Computed values

Compound	Space group	Case	Method	Volume [Å^3/atom]
rhombohedral BiInSb2Te6	R3m	-	LDA	31.3
tetragonal ordered Ga0.5Al0.5Bi	P-4m2	+2% uniaxial strain along [001]	LDA	30.9